crystal; space group; theory; remark; result
Ba2O2SeTeZn2; P3m1, No. 156; HSE06+SOC; -; intrinsic charge-carrier density (ni, 900 K) 1e+15 cm⁻³
Al2GeTe4; I-4, No. 82; r2SCAN+SOC; The undoped crystal's own electrons and holes change the coefficient by 10 μV/K or more up to 10¹⁸ per cm³ at 600 K and up to 10¹⁹ at 900 K, and the second set's often at heavier doping and lower temperature too. Those values hang on the gap, and on giving electrons and holes the same relaxation time. r2SCAN usually makes a gap too narrow. HSE06 gives these bands a gap of 0.88 eV; "intrinsic charge-carrier density (ni, 300 K) 2.7e+14 cm⁻³; intrinsic charge-carrier density (ni, 600 K) 3e+17 cm⁻³; intrinsic charge-carrier density (ni, 900 K) 4.1e+18 cm⁻³"
Cu3O19Ta7; P6_3/m, No. 176; r2SCAN+SOC; The undoped crystal's own electrons and holes change the coefficient by 10 μV/K or more up to 10¹⁸ per cm³ at 900 K, and the second set's often at heavier doping and lower temperature too. Those values hang on the gap, and on giving electrons and holes the same relaxation time. r2SCAN usually makes a gap too narrow. In the DFT code and without spin-orbit coupling, HSE06 gives these bands a gap of 2.45 eV; intrinsic charge-carrier density (ni, 900 K) 1.2e+17 cm⁻³
AsBePSn; Cc, No. 9; r2SCAN+SOC; The undoped crystal's own electrons and holes change the coefficient by 10 μV/K or more up to 10¹⁸ per cm³ at 900 K, and the second set's often at heavier doping and lower temperature too. Those values hang on the gap, and on giving electrons and holes the same relaxation time. r2SCAN usually makes a gap too narrow. HSE06 gives these bands a gap of 1.34 eV; "intrinsic charge-carrier density (ni, 600 K) 3.2e+15 cm⁻³; intrinsic charge-carrier density (ni, 900 K) 1.6e+17 cm⁻³"
AgBiP2S6; P-1, No. 2; HSE06+SOC; -; intrinsic charge-carrier density (ni, 900 K) 1e+16 cm⁻³
Cu2ZnSnS4; P-42c; HSE06+SOC; -; intrinsic charge-carrier density (ni, 900 K) 1.6e+16 cm⁻³
CaCu2S2; P-3m1; r2SCAN+SOC; -; intrinsic charge-carrier density (ni, 900 K) 2.5e+15 cm⁻³
BaPb; Cmcm; HSE06+SOC; -; "intrinsic charge-carrier density (ni, 300 K) 4.4e+20 cm⁻³; intrinsic charge-carrier density (ni, 600 K) 4.8e+20 cm⁻³; intrinsic charge-carrier density (ni, 900 K) 5.6e+20 cm⁻³"
Cu2O4Zn; I4_1/amd, No. 141; r2SCAN+SOC; The undoped crystal's own electrons and holes change the coefficient by 10 μV/K or more up to 10¹⁹ per cm³ at 600 K and up to 10²⁰ at 900 K, and the second set's often at heavier doping and lower temperature too. Those values, of which some even have their sign reversed, hang on the gap, and on giving electrons and holes the same relaxation time. r2SCAN usually makes a gap too narrow. HSE06 gives these bands a gap of 2.26 eV; "intrinsic charge-carrier density (ni, 300 K) 1.8e+15 cm⁻³; intrinsic charge-carrier density (ni, 600 K) 2.7e+18 cm⁻³; intrinsic charge-carrier density (ni, 900 K) 3.7e+19 cm⁻³"
AsGePZn; I2_12_12_1, No. 24; r2SCAN+SOC; The undoped crystal's own electrons and holes change the coefficient by 10 μV/K or more up to 10¹⁸ per cm³ at 900 K, and the second set's often at heavier doping and lower temperature too. Those values hang on the gap, and on giving electrons and holes the same relaxation time. r2SCAN usually makes a gap too narrow. HSE06 gives these bands a gap of 1.60 eV; "intrinsic charge-carrier density (ni, 600 K) 6.3e+14 cm⁻³; intrinsic charge-carrier density (ni, 900 K) 6.5e+16 cm⁻³"
ordered Hg0.5Cd0.5Te; R3m, No. 160; r2SCAN+SOC; The undoped crystal's own electrons and holes change the coefficient by 10 μV/K or more up to 10¹⁹ per cm³ at 300 K, up to 10¹⁹ at 600 K and up to 10²⁰ at 900 K, and the second set's often at heavier doping and lower temperature too. Those values, of which some even have their sign reversed, hang on the gap, and on giving electrons and holes the same relaxation time. r2SCAN can close a real gap. HSE06 gives these bands a gap of 0.32 eV; "intrinsic charge-carrier density (ni, 300 K) 4.4e+17 cm⁻³; intrinsic charge-carrier density (ni, 600 K) 2.1e+18 cm⁻³; intrinsic charge-carrier density (ni, 900 K) 5.4e+18 cm⁻³"
Bi2GeSe4; R3m, No. 160; r2SCAN+SOC; The undoped crystal's own electrons and holes change the coefficient by 10 μV/K or more up to 10¹⁹ per cm³ at 300 K, up to 10²⁰ at 600 K and up to 10²⁰ at 900 K, and the second set's often at heavier doping and lower temperature too. Those values, of which some even have their sign reversed, hang on the overlap, and on giving electrons and holes the same relaxation time. r2SCAN can close a real gap. HSE06 gives these bands a gap of 0.03 eV; "intrinsic charge-carrier density (ni, 300 K) 1.4e+19 cm⁻³; intrinsic charge-carrier density (ni, 600 K) 4.6e+19 cm⁻³; intrinsic charge-carrier density (ni, 900 K) 9.1e+19 cm⁻³"
ZrSe2; P63mc; r2SCAN+SOC; The undoped crystal's own electrons and holes change the coefficient by 10 μV/K or more up to 10¹⁸ per cm³ at 600 K and up to 10¹⁹ at 900 K, and the second set's often at heavier doping and lower temperature too. Those values hang on the gap, and on giving electrons and holes the same relaxation time. r2SCAN usually makes a gap too narrow. HSE06 gives these bands a gap of 0.92 eV; "intrinsic charge-carrier density (ni, 600 K) 4.7e+17 cm⁻³; intrinsic charge-carrier density (ni, 900 K) 6.5e+18 cm⁻³"
MgGa2SnN4; I-42m; r2SCAN+SOC; -; intrinsic charge-carrier density (ni, 900 K) 2.1e+15 cm⁻³
Sb2Ta; C2/m, No. 12; HSE06+SOC; -; "intrinsic charge-carrier density (ni, 300 K) 1.4e+20 cm⁻³; intrinsic charge-carrier density (ni, 600 K) 1.8e+20 cm⁻³; intrinsic charge-carrier density (ni, 900 K) 2.4e+20 cm⁻³"
B4Mg; Pnma, No. 62; r2SCAN+SOC; The undoped crystal's own electrons and holes change the coefficient by 10 μV/K or more up to 10¹⁸ per cm³ at 600 K and up to 10¹⁹ at 900 K, and the second set's often at heavier doping and lower temperature too. Those values hang on the gap, and on giving electrons and holes the same relaxation time. r2SCAN usually makes a gap too narrow. HSE06 gives these bands a gap of 0.67 eV; "intrinsic charge-carrier density (ni, 300 K) 3.7e+15 cm⁻³; intrinsic charge-carrier density (ni, 600 K) 7.4e+17 cm⁻³; intrinsic charge-carrier density (ni, 900 K) 5.6e+18 cm⁻³"